First-principles data

B2GP-PLYP-D3(BJ)//ωB97X-D3(BJ) gives the gas-phase dissociative electron attachment e⁻ + SbOBr3 → SbOBr2 + Br⁻ (remark: not checked against measurements) a thermochemical onset at 0 K of -0.90 eV. CCSD(T)//ωB97X-D3(BJ) gives the gas-phase ion-pair formation e⁻ + AlMe2(OMe) → AlMe2⁺ + OCH3⁻ + e⁻ (remark: not checked against measurements) a thermochemical onset at 0 K of 9.72 eV. PBE0-D3(BJ)//ωB97X-D3(BJ) predicts that the gas-phase dissociative ionization e⁻ + AlH(OEt) → Al(OEt)⁺ + H + 2 e⁻ (remark: not checked against measurements) has a thermochemical onset at 0 K of 10.04 eV. PBE0-D3(BJ)//ωB97X-D3(BJ) gives the gas-phase dissociative electron attachment e⁻ + BCl3(NMe3) → BCl2(NMe3)⁻ (as loosely held pieces) + Cl (remark: not checked against measurements) a thermochemical onset at 0 K of 4.91 eV. ωB97M-V//ωB97X-D3(BJ) predicts that the gas-phase dissociative ionization e⁻ + SiH2(SMe2) → SiH(SMe2) + H⁺ + 2 e⁻ (remark: not checked against measurements) has a thermochemical onset at 0 K of 16.75 eV. B2GP-PLYP-D3(BJ)//ωB97X-D3(BJ) gives the gas-phase ion-pair dissociation e⁻ + HCNH → HNC⁺ + H⁻ + e⁻ (parent molecule: iminomethyl radical) (remark: not checked against measurements) a thermochemical onset at 0 K of 12.89 eV. ωB97M-V//ωB97X-D3(BJ) gives the gas-phase EI fragmentation pathway Mn(OH)(CO)3 + e⁻ → [Mn(CO)3]⁺ + OH + 2e⁻ (remark: not checked against measurements) a thermochemical onset at 0 K of 10.42 eV. PBE0-D3(BJ)//ωB97X-D3(BJ) predicts that the gas-phase ion-pair formation e⁻ + WOBr2 → WOBr⁺ + Br⁻ + e⁻ (remark: not checked against measurements; a ground state's spin is unsure) has a thermochemical onset at 0 K of 9.18 eV.